Calculated properties

## In0.3125Al0.6875N/In0.1875Ga0.8125N on GaN(0001)
HSE06+SOC results
remark: this method failed a lab check: barrier for holes
valence band offset ΔE_v (positive if lower in the second layer): -0.373 eV

## δ-NbN(100) on top of indium oxide (100)
r2SCAN+rVV10 with HSE06 band edges results
remark: this method failed a lab check: a barrier's change between two metals on one substrate
Schottky barrier Φ_n: -0.32 eV
Schottky barrier Φ_p: 2.92 eV

## MgCu2SiSe4 (I-42m)
GW (G0W0 from r2SCAN) results
calculated bandgap energy: 2.14 eV

## intermetallic Y11Mg9Co4 (Cmmm)
r2SCAN results
cobalt electric field gradient (V_zz): 1.84 ×10²¹ V/m²
asymmetry parameter η of the Co EFG tensor: 0.45
absolute value of the nuclear quadrupole coupling constant of cobalt: 18.7 MHz
highest nuclear quadrupole resonance frequency of cobalt: 3.93 MHz

## BaIrAgGe (P4/nmm)
r2SCAN results
iridium electric field gradient (V_zz): 17.3 ×10²¹ V/m²
asymmetry parameter η of the Ir EFG tensor: 0.00

## CsHSeO4 (P2_1/c), electrons in the conduction band
r2SCAN+SOC results
thermopower at 300 K for a doping level of 1e+21 cm⁻³: -19 μV/K

## monteponite (CdO), nitrogen-for-oxygen substitution (NO)
HSE06 results
charge-state transition level (+1/0) referenced to the VBM: 0.63 eV
charge-state transition level (+1/0) under the CBM: 0.27 eV

## CeIrSi2 (cerium iridium silicide) (Cmcm)
r2SCAN results
iridium electric field gradient (V_zz): -3.80 ×10²¹ V/m²
asymmetry parameter η of the Ir EFG tensor: 0.85
absolute value of the nuclear quadrupole coupling constant of iridium: 74.9 MHz
highest nuclear quadrupole resonance frequency of iridium: 41.8 MHz